compound, space group, system, functional, remark, result, experiment
Mg5GaSn, "P4/mmm, tetragonal", -, rMS-RPBEl, -, D(E) averaged from about 0.4 eV below to about 0.4 eV above EF 0.309 states/eV per atom, -
Cs4Cu3NiAs4, "P1, triclinic", -, HSE06, -, net magnetic moment μ 0.12 Bohr magnetons per atom, -
VTaO4, "P2/c, monoclinic", "neutral O monovacancy (v_{O}) (next to 1 Ta and 2 V), relative to the pure elements, supercell of 24 atoms", PBEsol, -, energy of formation 5.85 eV, -
Cd4ZnSTe4, "R3m, rhombohedral", "(11-20)-oriented surface, slab thickness = 4.4 Å", HSE06, -, calculated band gap 2.85 eV, -
BaS3, "Aea2, orthorhombic", -, LDA, doubtful: it includes the strain energy of another functional's geometry, formation energy per atom -1.18 eV per atom, -
CoGaSn, F-43m, -, r2SCAN, -, D(E) averaged from about 0.4 eV below to about 0.4 eV above EF 0.679 states/eV per atom, -
MoN, "P63/mmc, hexagonal", "Lu substituting for Mo (Lu_{Mo}) (site 1 of 2), doped with 25% lutetium", r2SCAN, -, a-axis length 2.900 Å; cell parameter along the c axis 11.64 Å; mean dopant-site bond length (CN = 6) 2.381 Å; ΔV_atom/V_atom 6.123 %, -
alpha-GeSe, "Pnma, orthorhombic", -, MVS, -, calculated width of the largest electronic gap close to EF 1.361 eV; calculated energy separation between the highest filled and lowest empty states 1.361 eV, band gap 1.16 eV (orthorhombic)
VRh3Ga2, "P4/mmm, tetragonal", "In substituting for Ga (In_{Ga}), 1 out of 8", HSEsol, -, D(E) averaged from about 0.4 eV below to about 0.4 eV above EF 0.390 states/eV per atom, -
SrBi2HfS5O, P1, -, SCAN, doubtful: it includes the strain energy of another functional's geometry, excess enthalpy over a mechanical mixture of R3 SrBi2HfO6 and R3 SrBi2HfS6 -16.44 meV atom⁻¹, -
Zr2GaN, "R3m, rhombohedral", "(11-20)-oriented surface, slab thickness = 4.8 Å", HISS, -, D(E) averaged from about 0.2 eV below to about 0.2 eV above EF 0.479 states/eV per atom, -
Mo2SnS6, P3m1, -, r2SCAN+rVV10, -, a-axis length 3.312 Å; cell parameter along the c axis 18.45 Å, -
K2IrCl2Br4, "C2/m, monoclinic", -, SevenNet-0 (machine-learned potential), -, formation energy per atom -1.17 eV per atom, -
Ni2Ge, "P63/mmc, hexagonal", "Co substituting for Ni (Co_{Ni}) (14-fold site), 1 out of 24", r2SCAN+rVV10, -, D(E) averaged from about 0.4 eV below to about 0.4 eV above EF 0.561 states/eV per atom, -
CsNaHgTe2, "C2/m, monoclinic", "neutral Cs monovacancy (V_{Cs}), supercell size: 30 atoms", r2SCAN, -, average outward displacement of the defect's nearest neighbors 0.032 Å; displacement d_max of the most displaced host atom 0.137 Å, -
ZrTa5Mo6, "C2/m, monoclinic", "neutral Ta monovacancy (V_{Ta}) (site 2 of 3), relative to the pure elements, supercell of 24 atoms", optB88-vdW, doubtful: it includes the strain energy of another functional's geometry, energy of formation 4.32 eV, -